DFT results

Within PBE, Ag3In3Sn2 (Pmm2, no. 25) (external pressure of 4 GPa) is found to have a lattice constant a of 4.541 Å, a lattice constant b of 6.154 Å, a lattice constant c of 6.413 Å, a density of 8.391 g/cm³ and a mean distance to the nearest neighbour of 2.922 Å.